Calculated properties

LC-ωPBE-D3(BJ)/SMD//B3LYP-D4 gives the aqueous cleavage of the Si-O bond of Si(OH)2-O in the ring Si(OH)2O(Si(OH)2O)2 (a cluster model of strained SiO2) by water (helped by H3PO4) (3 further explicit waters, etchant at 1 mol/L, an alternative to the lowest path found, direct path with no adduct) (remark: this method missed its lab check) a largest free energy barrier at 25 °C measured from the reactants or any preceding minimum of 86.2 kJ/mol.
LC-ωPBE-D3(BJ)/SMD//B3LYP-D4 predicts that Si-N bond breaking by H2O (aqueous, Si3N4 cluster model Si(OH)3-NH2) (6 further explicit waters, in pure water, associative path) (remark: this method missed its lab check; ωB97M-V's Si-N barriers are far below those from measured etch rates) has a largest free energy barrier at 25 °C measured from the reactants or any preceding minimum of 44.2 kJ/mol and a base-10 logarithm of the per-bond Eyring rate (s⁻¹) in neat water at 25 °C of 5.0.
LC-ωPBE-D3(BJ)/SMD//B3LYP-D4 predicts that silicon–carbon bond cleavage by the F⁻ ion in water for SiC or SiCO modeled as the cluster SiF3-CH2SiH3 (3 further explicit waters, etchant at 1 mol/L, associative path) (remark: this method missed its lab check) has a largest free energy barrier at 25 °C measured from the reactants or any preceding minimum of 121.6 kJ/mol and a log₁₀(k_TST/s⁻¹) per bond (25 °C, [etchant] = 1 M) of -8.5.
PBE0-D3(BJ)/SMD//B3LYP-D4 gives HF-mediated Si–N bond cleavage in the Si(NH2)3-NHSi(NH2)3 cluster model of SiN_x in water (3 further explicit waters, etchant at 1 mol/L, an alternative to the lowest path found, associative path) (remark: this method missed its lab check; ωB97M-V's Si-N barriers are far below those from measured etch rates) a largest free energy barrier at 25 °C measured from the reactants or any preceding minimum of 57.7 kJ/mol.
PBE0-D3(BJ)/SMD//B3LYP-D4 predicts that aqueous Ta-O scission with HCl as the etching species (TaO(OH)2-OTaO(OH)2 cluster for Ta2O5) (3 further explicit waters, etchant at 1 mol/L, its parts already together, a path on which the metal first binds the new group) (remark: this method missed its lab check; rough, as its top isn't a saddle; the metal has fewer neighbors than in many solids, so may react far more easily than its film; the metal may hold too few waters; ωB97M-V's barriers on metals are below measured ones; forms with a further bridge, which can be much lower, were left out) has a largest free energy barrier at 25 °C measured from the reactants or any preceding minimum of 39.2 kJ/mol and a lg(k/s⁻¹) per bond from Eyring theory at 25 °C and c(preassociated etchant) = 1 mol/L of 5.9.
ωB97M-V/C-PCM//B3LYP-D4 gives the aqueous cleavage of the Si-Si bond of SiH-Si across the dimer of a nine-atom cage cut from Si(100) and capped with H (a cluster model of silicon) by F⁻ (3 further explicit waters, etchant at 1 mol/L, an alternative to the lowest path found, associative path) (remark: this method missed its lab check; rough, as a constrained structure stands in for a saddle) a largest free energy barrier at 25 °C measured from the reactants or any preceding minimum of 77.0 kJ/mol.
ωB97M-V/C-PCM//B3LYP-D4 predicts that the aqueous cleavage of the Ge-H bond of GeH(GeH3)F-H (a cluster model of germanium) by F⁻ (3 further explicit waters, etchant at 1 mol/L, associative path) (remark: this method missed its lab check; a lower path may exist; ωB97M-V's barriers for Ge and SiGe are far above those from measured etch rates) has a largest free energy barrier at 25 °C measured from the reactants or any preceding minimum of 161.0 kJ/mol and a log₁₀(k_TST/s⁻¹) per bond (25 °C, [etchant] = 1 M) of -15.4.
ωB97M-V/SMD//B3LYP-D4 predicts that the hydrolysis of the Ge-Ge bond in Ge(OH)3-GeH3 (a cluster model of germanium) in aqueous solution (3 further explicit waters, in pure water, an alternative to the lowest path found, direct path with no adduct) (remark: this method missed its lab check; ωB97M-V's barriers for Ge and SiGe are far above those from measured etch rates) has a largest free energy barrier at 25 °C measured from the reactants or any preceding minimum of 160.3 kJ/mol.
ωB97M-V/C-PCM//B3LYP-D4 predicts that the aqueous cleavage of the Sn-O bond of Sn(CH3)(OH)2-OSn(OH)2CH3 (a cluster model of a tin-oxo resist) by two HF (3 further explicit waters, etchant at 1 mol/L, its parts already together, an alternative to the lowest path found, a path on which the metal first binds the new group) (remark: this method missed its lab check; rough, as a constrained structure stands in for a saddle; the metal has fewer neighbors than in many solids, so may react far more easily than its film; the metal may hold too few waters; ωB97M-V's barriers on metals are below measured ones; forms with a further bridge, which can be much lower, were left out) has a largest free energy barrier at 25 °C measured from the reactants or any preceding minimum of 59.1 kJ/mol.
PBE0-D3(BJ)/SMD//B3LYP-D4 predicts that aqueous-phase Si-N cleavage by HF + H3PO4 in Si(NH2)3-NH2 (SiN cluster model) (3 further explicit waters, etchant at 1 mol/L, its parts already together, associative path) (remark: this method missed its lab check; ωB97M-V's Si-N barriers are far below those from measured etch rates) has a ΔG‡(25 °C, largest rise from reactants or any earlier minimum, incl. off-path) of 109.7 kJ/mol and a lg(k/s⁻¹) per bond from Eyring theory at 25 °C and c(preassociated etchant) = 1 mol/L of -6.4.
r2SCAN-D4/SMD//B3LYP-D4 predicts that OH⁻ attack on a WO2(OH)-OWO2OH cluster representing WO3 with W–O bond rupture in aqueous medium (2 further explicit waters, etchant at 1 mol/L, hydrolysis) (remark: this method missed its lab check; the metal has fewer neighbors than in many solids, so may react far more easily than its film; the metal may hold too few waters; ωB97M-V's barriers on metals are below measured ones; forms with a further bridge, which can be much lower, were left out) has a largest free energy barrier at 25 °C measured from the reactants or any preceding minimum of 19.1 kJ/mol and a log₁₀(k_TST/s⁻¹) per bond (25 °C, [etchant] = 1 M) of 9.4.
LC-ωPBE-D3(BJ)/SMD//B3LYP-D4 predicts that the scission of the Si-N bond of Si(NH2)3-NH2 (a Si3N4 model cluster) by HF2⁻ in aqueous solution (3 further explicit waters, etchant at 1 mol/L, an alternative to the lowest path found, associative path) (remark: this method missed its lab check; ωB97M-V's Si-N barriers are far below those from measured etch rates) has a largest free energy barrier at 25 °C measured from the reactants or any preceding minimum of 42.0 kJ/mol.
PBE0-D3(BJ)/SMD//B3LYP-D4 gives the aqueous cleavage of the Si-N bond of Si(OSiH3)2(OH)-NHSiH3 (a cluster model of silicon oxynitride) by water (helped by H3PO4) (3 further explicit waters, etchant at 1 mol/L, associative path) (remark: this method missed its lab check; ωB97M-V's Si-N barriers are far below those from measured etch rates) a largest free energy barrier at 25 °C measured from the reactants or any preceding minimum of 60.9 kJ/mol and a log₁₀(k_TST/s⁻¹) per bond (25 °C, [etchant] = 1 M) of 2.1.
r2SCAN-D4/SMD//B3LYP-D4 predicts that the wet-etch step in which HF and H3O⁺ in water jointly break the Hf-O bond of the HfO2 cluster model Hf(OH)3-OHf(OH)3 (3 further explicit waters, etchant at 1 mol/L, its parts already together, a path on which the metal first binds the new group) (remark: this method missed its lab check; the metal has fewer neighbors than in many solids, so may react far more easily than its film; the metal may hold too few waters; ωB97M-V's barriers on metals are below measured ones; forms with a further bridge, which can be much lower, were left out) has a largest free energy barrier at 25 °C measured from the reactants or any preceding minimum of 60.4 kJ/mol and a lg(k/s⁻¹) per bond from Eyring theory at 25 °C and c(preassociated etchant) = 1 mol/L of 2.2.
LC-ωPBE-D3(BJ)/SMD//B3LYP-D4 gives Si–O scission in SiO2 by NH2OH(aq) (attacking atom: O, cluster model: Si(OSiH3)3-OH) (3 further explicit waters, etchant at 1 mol/L, associative path) (remark: this method missed its lab check) a largest free energy barrier at 25 °C measured from the reactants or any preceding minimum of 82.7 kJ/mol and a log₁₀(k_TST/s⁻¹) per bond (25 °C, [etchant] = 1 M) of -1.7.
r2SCAN-D4/SMD//B3LYP-D4 predicts that the aqueous cleavage of the Si-F bond of Si(OSiH3)3-F (a cluster model of fluorinated SiO2) by water (helped by NH4⁺) (3 further explicit waters, etchant at 1 mol/L, associative path) (remark: this method missed its lab check) has a largest free energy barrier at 25 °C measured from the reactants or any preceding minimum of 73.9 kJ/mol and a log₁₀(k_TST/s⁻¹) per bond (25 °C, [etchant] = 1 M) of -0.2.
DLPNO-CCSD(T)/CBS//B3LYP-D4 plus ωB97M-V/SMD solvation gives the aqueous cleavage of the Si-F bond of SiH(SiH3)2-F (a cluster model of silicon after a halogen's etch) by acid hydrolysis with H3O⁺ (3 further explicit waters, etchant at 1 mol/L, associative path) (remark: this method missed its lab check; probably too high, as the hydronium must stay beside the bond) a largest free energy barrier at 25 °C measured from the reactants or any preceding minimum of 99.6 kJ/mol and a log₁₀(k_TST/s⁻¹) per bond (25 °C, [etchant] = 1 M) of -4.7.
DLPNO-CCSD(T)/CBS//B3LYP-D4 plus ωB97M-V/SMD solvation gives HCl-mediated Si–N bond cleavage in the Si(NH2)2F-NHSiH3 cluster model of SiN_x in water (3 further explicit waters, etchant at 1 mol/L, its parts already together, associative path) (remark: this method missed its lab check; probably overstates the barrier, as another protonated group would leave first; ωB97M-V's Si-N barriers are far below those from measured etch rates) a ΔG‡(25 °C, largest rise from reactants or any earlier minimum, incl. off-path) of 118.1 kJ/mol and a lg(k/s⁻¹) per bond from Eyring theory at 25 °C and c(preassociated etchant) = 1 mol/L of -7.9.
ωB97M-V/SMD//B3LYP-D4 predicts that the wet-etch step in which HF and H3O⁺ in water jointly break the Ta-O bond of the Ta2O5 cluster model TaO(OH)2-OTaO(OH)2 (3 further explicit waters, etchant at 1 mol/L, its parts already together, a path on which the metal first binds the new group) (remark: this method missed its lab check; the metal has fewer neighbors than in many solids, so may react far more easily than its film; the metal may hold too few waters; ωB97M-V's barriers on metals are below measured ones; forms with a further bridge, which can be much lower, were left out) has a largest free energy barrier at 25 °C measured from the reactants or any preceding minimum of 70.9 kJ/mol and a lg(k/s⁻¹) per bond from Eyring theory at 25 °C and c(preassociated etchant) = 1 mol/L of 0.4.
ωB97M-V/C-PCM//B3LYP-D4 gives H3PO4-induced Nb–N bond rupture in the oxidized niobium nitride surface model NbO(OH)2-NHNbO(OH)2 under aqueous conditions (3 further explicit waters, etchant at 1 mol/L, a path on which the metal first binds the new group) (remark: this method missed its lab check; another path, with a much lower barrier, may be taken instead; the metal has fewer neighbors than in many solids, so may react far more easily than its film; the metal may hold too few waters; ωB97M-V's barriers on metals are below measured ones; forms with a further bridge, which can be much lower, were left out) a largest free energy barrier at 25 °C measured from the reactants or any preceding minimum of 26.4 kJ/mol and a log₁₀(k_TST/s⁻¹) per bond (25 °C, [etchant] = 1 M) of 8.2.
ωB97M-V/SMD//B3LYP-D4 gives the aqueous cleavage of the Si-O bond of Si(OH)3-OTi(OH)3 (a cluster model of a silicate of Ti) by H3PO4 (3 further explicit waters, etchant at 1 mol/L, associative path) (remark: this method missed its lab check; a lower path may exist; the metal has fewer neighbors than in many solids, so may react far more easily than its film; the metal may hold too few waters; forms with a further bridge, which can be much lower, were left out) a largest free energy barrier at 25 °C measured from the reactants or any preceding minimum of 74.3 kJ/mol and a log₁₀(k_TST/s⁻¹) per bond (25 °C, [etchant] = 1 M) of -0.2.
ωB97M-V/C-PCM//B3LYP-D4 predicts that aqueous Ga-Sb scission with HF as the etching species (Ga(OH)2(H2O)-SbH2 cluster for GaSb) (3 further explicit waters, etchant at 1 mol/L, a second alternative to the lowest path found, a path on which the metal first binds the new group) (remark: this method missed its lab check; the metal has fewer neighbors than in many solids, so may react far more easily than its film; the metal may hold too few waters; ωB97M-V's barriers on metals are below measured ones) has a largest free energy barrier at 25 °C measured from the reactants or any preceding minimum of 162.9 kJ/mol.
r2SCAN-D4/SMD//B3LYP-D4 gives the aqueous cleavage of the Hf-N bond of Hf(NH2)3-NHHf(NH2)3 (a cluster model of a nitrogen-rich nitride of Hf) by OH⁻ (3 further explicit waters, etchant at 1 mol/L, hydrolysis) (remark: this method missed its lab check; the metal has fewer neighbors than in many solids, so may react far more easily than its film; the metal may hold too few waters; ωB97M-V's barriers on metals are below measured ones; forms with a further bridge, which can be much lower, were left out) a largest free energy barrier at 25 °C measured from the reactants or any preceding minimum of 45.8 kJ/mol and a log₁₀(k_TST/s⁻¹) per bond (25 °C, [etchant] = 1 M) of 4.8.
PBE0-D3(BJ)/SMD//B3LYP-D4 predicts that the aqueous cleavage of the Ge-Si bond of GeH2(SiH3)-SiH3 (a cluster model of SiGe) by two HF (3 further explicit waters, etchant at 1 mol/L, its parts already together, direct path with no adduct) (remark: this method missed its lab check; ωB97M-V's barriers for Ge and SiGe are far above those from measured etch rates) has a largest free energy barrier at 25 °C measured from the reactants or any preceding minimum of 181.7 kJ/mol and a lg(k/s⁻¹) per bond from Eyring theory at 25 °C and c(preassociated etchant) = 1 mol/L of -19.0.
r2SCAN-D4/SMD//B3LYP-D4 gives Si–Si bond breaking by HF attack on Si(OH)3-SiH3 in water (cluster model for Si) (no further explicit waters, etchant at 1 mol/L, direct path with no adduct) (remark: this method missed its lab check) a largest free energy barrier at 25 °C measured from the reactants or any preceding minimum of 140.4 kJ/mol and a log₁₀(k_TST/s⁻¹) per bond (25 °C, [etchant] = 1 M) of -11.8.
ωB97M-V/SMD//B3LYP-D4 predicts that aqueous Ga-N scission with HCl as the etching species (GaCl2(H2O)-NH2 cluster for GaN) (3 further explicit waters, etchant at 1 mol/L, its parts already together, a path on which the metal first binds the new group) (remark: this method missed its lab check; the metal has fewer neighbors than in many solids, so may react far more easily than its film; the metal may hold too few waters; ωB97M-V's barriers on metals are below measured ones) has a largest free energy barrier at 25 °C measured from the reactants or any preceding minimum of 49.6 kJ/mol and a lg(k/s⁻¹) per bond from Eyring theory at 25 °C and c(preassociated etchant) = 1 mol/L of 4.1.
ωB97M-V/C-PCM//B3LYP-D4 predicts that Sc–O bond cleavage in ScF2(H2O)-OSc(OH)2(H2O) (a cluster model of Sc2O3) by F⁻ in aqueous solution (3 further explicit waters, etchant at 1 mol/L, a path on which the metal first binds the new group) (remark: this method missed its lab check; the metal has fewer neighbors than in many solids, so may react far more easily than its film; the metal may hold too few waters; ωB97M-V's barriers on metals are below measured ones; forms with a further bridge, which can be much lower, were left out) has a largest free energy barrier at 25 °C measured from the reactants or any preceding minimum of 64.6 kJ/mol and a log₁₀(k_TST/s⁻¹) per bond (25 °C, [etchant] = 1 M) of 1.5.
PBE0-D3(BJ)/SMD//B3LYP-D4 predicts that the aqueous cleavage of the Si-O bond of Si(OSiH3)(OH)2-OSiH3 (a cluster model of SiO2) by HF (3 further explicit waters, etchant at 1 mol/L, associative path) (remark: this method missed its lab check) has a largest free energy barrier at 25 °C measured from the reactants or any preceding minimum of 57.4 kJ/mol and a log₁₀(k_TST/s⁻¹) per bond (25 °C, [etchant] = 1 M) of 2.7.
LC-ωPBE-D3(BJ)/SMD//B3LYP-D4 predicts that the aqueous cleavage of the Si-Cl bond of Si(OSiH3)(OH)2-Cl (a cluster model of SiO2 with leftover Cl) by water (helped by HF) (3 further explicit waters, etchant at 1 mol/L, associative path) (remark: this method missed its lab check) has a largest free energy barrier at 25 °C measured from the reactants or any preceding minimum of 50.8 kJ/mol and a log₁₀(k_TST/s⁻¹) per bond (25 °C, [etchant] = 1 M) of 3.9.
ωB97M-V/SMD//B3LYP-D4 predicts that the aqueous Ge(OH)3-OSiH3 + NH3 reaction (Ge–O cleavage, SiGe oxide cluster model) (3 further explicit waters, etchant at 1 mol/L, an alternative to the lowest path found, associative path) (remark: this method missed its lab check) has a largest free energy barrier at 25 °C measured from the reactants or any preceding minimum of 82.5 kJ/mol.
PBE0-D3(BJ)/SMD//B3LYP-D4 gives the SiH2-Si + HF2⁻ reaction in water (Si–Si cleavage, (100)-like edge of the H-capped Si10 cage) (3 further explicit waters, etchant at 1 mol/L, associative path) (remark: this method missed its lab check; rough, as its top isn't a saddle; B3LYP-D4 and ωB97M-V disagree, so the saddle may be misplaced) a largest free energy barrier at 25 °C measured from the reactants or any preceding minimum of 104.0 kJ/mol and a log₁₀(k_TST/s⁻¹) per bond (25 °C, [etchant] = 1 M) of -5.4.
ωB97M-V/C-PCM//B3LYP-D4 predicts that the aqueous oxidation of the Si-Si bond of Si(SiH3)F2-SiH3 (a cluster model of silicon) by H2SO5 (3 further explicit waters, etchant at 1 mol/L, its parts already together, multistep oxidation) (remark: this method missed its lab check) has a largest free energy barrier at 25 °C measured from the reactants or any preceding minimum of 95.3 kJ/mol and a lg(k/s⁻¹) per bond from Eyring theory at 25 °C and c(preassociated etchant) = 1 mol/L of -3.9.